Calculated properties

formula; symmetry; method; calculated energy gap [eV]
trigonal GaB₂N₂P; P3m1, trigonal; DFT-HSE06; 1.55